CuBC4N4 [P-43m], Ni substituting for Cu, 1 in 4 by r²SCAN -> M_tot per cell 0.998 μB, highest spin magnetic moment among all atomic sites 1.012 μB
Co₄NiCu [P6̄], Pd(Cu) defect, 1/6 substitution by vdW-DF2 (remark: doubtful) -> M_tot per cell 42.18 μB
Mg₃Zn₅S₅Se₃ [Pm], P(Se) defect (site 3 of 3), 1/6 substitution by LDA (remark: doubtful: the moment doesn't fit the electron count, so bands are partly filled on this k-mesh) -> M_tot per cell 0.556 μB, highest spin magnetic moment among all atomic sites 0.247 μB
1T-niobium disulphide, vanadium on the Nb site, 1/9 substitution by mBEEF (remark: doubtful) -> M_tot per cell 2.526 μB